First-principles data

Q: What does r²SCAN give for Se substituting for P (site 1 of 2) in In4P3Sb [Pmm2] (1 in 12)?
A: The a-axis length is 4.312 Å, the unit-cell parameter b is 8.672 Å, the lattice parameter c is 6.070 Å, the avg. dopant–NN distance (4 neighbors) is 2.766 Å and the volume change per atom is 1.782 %.

Task: estimate the GGA-PBEsol result for AuBaPd₂ [R3̄m, no. 166] (remark: without LO-TO splitting).
Answer: highest Γ-point phonon frequency 179 1/cm